Calculated properties

* CuBe2AlS4 (I-4), temperature: 300, grain: 20: r²SCAN lattice thermal conductivity in its best direction at 300 K by the Boltzmann equation in r2SCAN 15.63 W/(m K), mean lattice thermal conductivity with one isotope of each element at 300 K by the Boltzmann equation in r2SCAN 15.75 W/(m K), share of the heat-carrying phonons' scattering that is by four-phonon collisions at 300 K by the Boltzmann equation in r2SCAN 7.6 %, free path beyond which half of the heat is carried at 300 K by the Boltzmann equation in r2SCAN 299.8 nm, lattice thermal conductivity along a at 300 K by the Boltzmann equation in r2SCAN 15.59 W/(m K), lattice thermal conductivity along b at 300 K by the Boltzmann equation in r2SCAN 15.59 W/(m K)